Calculated properties

- polar orthorhombic (Pca21) HfO2 with Al on 6.25% of the cation sites and H on 3.12% of the anion sites, stress-free, one quasi-random Hf30Al2O62H2 cell, uniform polarization reversal with oxygen crossing the cation planes, through Pbcm: PBEsol (remark: not checked against measurements) ΔEsw (switching barrier) 165.7 meV per formula unit, reaction energy of polarization switching, E_final − E_initial, without dopant rearrangement 35.5 meV per formula unit, Ps = ΔP/2 along the c axis 73.3 μC/cm²
- bare rutile SnO2(110), ordered monolayer of the sulfonic acid C4H10O3S (R-SO3H → RSO3* + H*, R = butyl, H* on a surface anion), 4.66 molecules per nm², 2 per cell: rev-vdW-DF2 (remark: this kind of calculation missed its lab check; sensitive to the slab's thickness; not every molecule is bonded to the surface) monolayer thickness (top atom of the uncoated surface to top atom of the molecules, excluding H) 6.8 angstrom
- hydroxylated monoclinic HfO2(-111) surface bearing 2.3 terminal OH, 2.3 bridging OH and 2.3 H2O per nm², reaction O-H* + AlCl3 → O-AlCl2* + HCl (first ligand exchange), 1.31 nm² cell: rev-vdW-DF2//r²SCAN+rVV10 (remark: not checked against measurements; includes a rearrangement of the surface; other bonds change too) binding energy of the reactant to the surface (negative if bound) -2.60 eV
- gas-phase ion-pair formation e⁻ + Ir(iPr-amd)(C2H4) → Ir(iPr-amd)⁻ (rearranged) + C2H4⁺ + e⁻, iPr-amd: N,N'-diisopropylacetamidinato: B2GP-PLYP-D3(BJ)//ωB97X-D3(BJ) (remark: not checked against measurements; includes a large, rough spin-orbit shift; a ground state's spin is unsure; spin-contaminated) Eth (thermochemical, 0 K) 12.37 eV
- individual Pb atom on the (100) surface of Pd: r²SCAN+rVV10 (remark: this method missed its lab check on metal adatoms; the slab's magnetism may be an artefact) adatom adsorption energy, E_ads = E(slab+atom) − E(slab) − E(atom) -5.070 eV
- slab model of the tetragonal HfO2 (101) surface (P42/nmc, free-standing, 6 cation layers), indexed on a 3.6 × 3.6 × 5.2 Å cell, with 2 H2O taken up on each face, doped with 1 Si for Hf per 45 Å² cell, dopants in the outermost cation layer at the face with the lower vacuum level before doping: one-shot HSE06 on r²SCAN+rVV10 orbitals and geometries (remark: not checked against measurements; includes the doped film's leaving its phase) reaction energy for Si doping from alpha-cristobalite, expelling monoclinic-phase HfO2 0.194 eV per Si
- non-crystalline In–Ga–Zn oxide with [In]:[Ga]:[Zn] = 5:1:6, Zn atom (bonded to 4 O; 3.71 Å from the defect) at two interstitial H from a split H2 (charge 0; as one H on metal and a hydroxyl; the metals nearest to either H are Zn at 1.7 Å, Zn at 1.8 Å, In at 2.7 Å, Zn at 2.7 Å and Zn at 2.7 Å): LAK on r²SCAN geometries (remark: such values missed their lab check; a learned potential made the glass) QCC C_Q for Zn-67 43.0 MHz
- beta-silicon nitride in P6_3/m, no. 176, H interstitial complexed with Ti on the Si site, net spin 1 μB at charge 0 and 0 μB at charge -1, in a metastable form at charge -1: HSE06 (remark: a lower electronic state was found) configuration-coordinate difference ΔQ between the q = 0 and q = -1 equilibrium geometries 1.97 amu^½ Å, maximum atomic displacement between charge states 0 and -1 0.19 angstrom
- B3-type GaN with cation-site occupancies of 4.17% Li and 8.33% Si, stress-free, one quasi-random Ga42Si4Li2N48 cell: r²SCAN+rVV10 (remark: not checked against measurements) ΔE relative to wurtzite 41.5 meV per formula unit
- Al3Ru2 in I4/mmm, no. 139: PBEsol + non-self-consistent spin-orbit coupling on rescaled r²SCAN geometries (remark: not checked against measurements) bulk Sharvin conductance per unit area in the [010] direction at 300 K 0.491 ×10¹⁵ S/m²
- O vacancy with added N near the amorphous SiO2/amorphous InGaZnO4 interface, 0.8 Å into the amorphous InGaZnO4 from interface 1: r²SCAN (remark: one site in one model; a metastable level in HSE06; the glass itself may hold the carrier; includes a wider rearrangement of the stack; an unsure charge correction; the same calculation in HSE06 missed its lab check) defect level (+4/+3) above EV of a-InGaZnO4 1.17 eV
- a free-standing (-111) film of 6 cation layers cut from monoclinic (P21/c) Hf0.5Zr0.5O2, Hf and Zr in alternate planes, with 2 H2O taken up on each face, doped with 2 La for Hf and 1 O vacancy per 44 Å² cell, dopants in the outermost cation layer at the face with the higher vacuum level before doping: r²SCAN on r²SCAN+rVV10 geometries (remark: not checked against measurements; includes a lasting rearrangement of the host) La doping energy ΔE with uptake of La2O3 (hexagonal) and release of HfO2 (monoclinic) -0.160 eV per La